Calculated properties

Compound & System & Theory & Remark & Solution energy at the transition state of the lowest-barrier hop (bulk Nb reference) [eV] \\
\hline
Nb_i in amorphous W50Si20N30 & largest interstitial voids as initial sites, relaxed, arithmetic mean over sites & PBEsol on r2SCAN geometries & the same calculation in r2SCAN missed its lab check; a learned potential made the glass; an estimate, as the glass settled further at some sites; single hops understate the barrier to diffusion & 1.27 \\